transition-state theory with Eckart tunneling on CCSD(T)//ωB97X-D3(BJ) run on the gas-phase oxidative addition Pt(CH2CHCH2)2 + HI → PtH(CH2CHCH2)2I (remark: the same calculation in ωB97M-V missed its lab check on rates; may be far slower at low pressure; its basis overbinds saddles with such heavy atoms, so the barrier is probably too low) finished: log₁₀[k∞(100 °C)/(cm³ molec⁻¹ s⁻¹)] = -15.9, log₁₀[k∞(200 °C)/(cm³ molec⁻¹ s⁻¹)] = -15.3, log₁₀[k∞(300 °C)/(cm³ molec⁻¹ s⁻¹)] = -14.9, log₁₀[k∞(400 °C)/(cm³ molec⁻¹ s⁻¹)] = -14.7
r²SCAN on r²SCAN+rVV10 geometries run on Ru(0001), with a quarter layer of O in hcp hollows (2×2), intact adsorbed HfCp2Cl2, coverage 0.99 per nm² finished: work function after adsorption = 3.83 eV
DFT (r2SCAN) run on WC (tungsten carbide) (P-6m2), free-standing (10-10) slab, 1.26 nm thick,, 10 at. layers, dissimilar faces, top C-term., T = 300 K, I ∥ [0001], atomic-sphere-projected (remark: magnetic here, unlike the bulk, perhaps spuriously; functionals differ widely on its moments; another spin state competes) finished: layer-resolved ballistic conductance fraction (layer 1 from the top, C plane) = 9.3 %, layer-resolved ballistic conductance fraction (layer 2 from the top, W plane) = 11.4 %, layer-resolved ballistic conductance fraction (layer 3 from the top, C plane) = 2.3 %, layer-resolved ballistic conductance fraction (layer 4 from the top, W plane) = 6.7 %, layer-resolved ballistic conductance fraction (layer 5 from the top, C plane) = 0.9 %, layer-resolved ballistic conductance fraction (layer 6 from the top, W plane) = 6.6 %
r²SCAN on r²SCAN+rVV10 geometries run on Co(0001) (clean surface), surface Co atom (bonded to 9 Co, and to Al of the adsorbate; level with the adsorbate-free surface's top heavy atom; one of 3 alike) beside reacted AlEt3 (split into C4H10Al (on Co) and C2H5 (on Co)), areal coverage of 1.19 per square nanometer (remark: other products may be lower) finished: Bader effective charge of cobalt in the ground state = -0.39 e, Bader charge of Co with the core hole (hole charge included) = -0.39 e, Co local magnetic moment (spin part, ground state) = 1.70 μB, local spin moment of Co in the presence of the core hole = 0.42 μB
transition-state theory on HSE06-D3(BJ)//r²SCAN+rVV10 run on monoclinic HfO2(-111) ALD starting surface with 2.3 terminal hydroxyls and 2.3 bridging hydroxyls (OH) per nm², reaction O-H* + MoOCl4 → O-MoOCl3* + HCl (first ligand exchange), in-plane supercell area 1.31 nm² (remark: r2SCAN+rVV10 missed its lab check on barriers; a lower path may exist) finished: log₁₀ of the first-order rate constant for reaction from the adsorbed state, in s⁻¹, at 100 °C = 5.2, log₁₀ of the first-order rate constant for reaction from the adsorbed state, in s⁻¹, at 200 °C = 6.7, log₁₀ of the first-order rate constant for reaction from the adsorbed state, in s⁻¹, at 300 °C = 7.7, log₁₀ of the first-order rate constant for reaction from the adsorbed state, in s⁻¹, at 400 °C = 8.5
HSE06+D3(BJ)//r²SCAN+rVV10 run on single Ru adatom on clean AlN(10-10) (remark: the same calculation in r2SCAN+rVV10 missed its lab check on metal adatoms; functionals disagree on its spin) finished: adatom adsorption energy, E_ads = E(slab+atom) − E(slab) − E(atom) = -2.959 eV
RPBE//r²SCAN+rVV10 run on monolayer MoS2 with 0.7 O per nm² adsorbed, reaction 1/2 O2(g) → O(surface), 1.40 nm² slab cell (remark: not checked against measurements) finished: mean energy of reaction for building up this coverage from zero = -0.26 eV
hybrid DFT (HSE06) run on CuAu-I ordered InGaAs2 (P-4m2), C on As's site, an ordered alloy, in its lowest form at each charge (remark: not checked against measurements) finished: E_f(strained) − E_f(unstrained) for q = -1 at EF = E_VBM, hydrostatic ΔV/V0 = -1.5% = -184 meV, E_f(strained) − E_f(unstrained) for q = -1 at EF = E_VBM, hydrostatic ΔV/V0 = +1.5% = 177 meV, change in defect formation energy at -2% biaxial strain in the (001) plane for charge state -1, with the Fermi level at the VBM = -331 meV, change in defect formation energy at +2% biaxial strain in the (001) plane for charge state -1, with the Fermi level at the VBM = 267 meV, E_form(ε = -1%) − E_form(ε = 0), uniaxial σ ∥ [100] in tetragonal indexing, q = -1, EF = EV, lowest-energy orientation = -129 meV, E_form(ε = +1%) − E_form(ε = 0), uniaxial σ ∥ [100] in tetragonal indexing, q = -1, EF = EV, lowest-energy orientation = 30 meV
r²SCAN+rVV10 run on solid HfF4 (C2/c), etch reaction HfF4(s) + HCOOH(g) → HfF3(HCOO)(g) + HF(g) finished: overall reaction energy, normalized per atom removed = 2.91 eV
DFT (r2SCAN) run on H interstitial in amorphous In-Ga-Zn-O (In:Ga:Zn = 1:3:2), structure 4, 168 atoms per cell (remark: a learned potential made the glass; the activation energy is too high, to judge by measurements) finished: long-range diffusion barrier relative to the most stable site, q = +1 = 1.33 eV
TASK on r²SCAN geometries run on germanium-doped GaAs (F-43m) with a dopant concentration of 8.1×10²⁰ atoms/cm³ (3.7% of the arsenic replaced), periodic dopants in charge state q = 0, undoped lattice parameters from r2SCAN, w/o SOC (remark: the same calculation in HSE06 missed its lab check) finished: theoretical bandgap shift of the undoped host with the same number of holes and a uniform compensating background = 0.009 eV, increase in the absorption threshold energy on adding the same number of holes to the undoped host in jellium = 0.473 eV, hole effective mass from the plasma frequency (undoped host in jellium, same p) = 0.406 m₀, unscreened Drude plasma frequency of the pure host with equivalent jellium-compensated hole doping = 1.66 eV
rev-vdW-DF2//r²SCAN+rVV10 run on W(110) with its terrace covered by 8.0 F per nm², etch step *WOF3 + *F → WOF4(g) (the W is an adatom, and takes F from the terrace), 1.13 nm² slab cell (remark: not checked against measurements) finished: reaction barrier = 0.88 eV, reverse barrier height referenced to an intermediate = 0.07 eV, maximum energy climb along the path through desorption, from any state to a later one = 3.05 eV
optB88-vdW//r²SCAN+rVV10 run on methyl-functionalized amorphous SiO2 (model of SiOCH) with 2.8 Si-CH3/nm² and 1.4 OH/nm², reaction C4H11O3Si* + H* → C4H10 + H2O3Si* at a full inhibitor layer of butyltrihydroxysilane (bound by Si(nBu)(OH)3 → SiC4H11O3* + H*; 2.8 per nm²), in-plane cell area 1.45 nm² (remark: r2SCAN+rVV10 missed its lab check on layers' densities and losses; one patch of a glass that a learned potential made; the slab may have a lower form) finished: energy barrier = 2.61 eV, heat of reaction at the DFT energy level (ΔE), to adsorbed products = -0.80 eV, energy of reaction to the separated products = -0.18 eV, product desorption energy = 0.62 eV
r²SCAN-D4/SMD//B3LYP-D4 run on acid attack by aqueous H3O⁺ on Si(OCH3)2(CH2CH2CH3)-OCH3 that hydrolyzes its Si-O bond, 3 additional explicit water molecules, 1 M etchant, associative mechanism (remark: this method missed its lab check; probably too high, as the hydronium must stay beside the bond) finished: complexation free energy at 25 °C (reactant complex minus separated reactants) = 15.5 kJ mol⁻¹, activation free energy from the separated reactants to the first transition state (Si–O bond formation) at 25 °C = 88.2 kJ mol⁻¹, ΔG(INT) vs. separated reactants (adduct, 25 °C) = 74.0 kJ mol⁻¹, relative Gibbs energy of TS2 (Si-O cleavage and H transfer, 25 °C, separated reactants = 0) = 77.0 kJ mol⁻¹, product-complex free energy at 25 °C, referenced to the free reactants = 18.6 kJ mol⁻¹
ωB97M-V/C-PCM//B3LYP-D4 run on the aqueous oxidation of the Si-H bond of SiH-H on an edge of a ten-atom cage cut from silicon and capped with H, as on a (100) face (a cluster model of silicon) by H2O2, 3 further explicit waters, etchant at 1 mol/L, multistep oxidation (remark: this method missed its lab check; the change with temperature is unreliable) finished: log10 of the reaction rate per bond in 1/s from the Eyring equation at 80 °C with 1 M etchant = -9.8
r²SCAN+rVV10 run on a single Mg adatom on Cu(100) finished: d(ad–Cu), shortest, most stable site = 2.61 Å, adatom height at the lowest-energy site, relative to the outermost atom of the clean surface = 1.93 Å, QTAIM (Bader) charge at the minimum-energy site = 1.09 e, abs(μ_spin) on the adatom (Hirshfeld, lowest site) = 0.00 μB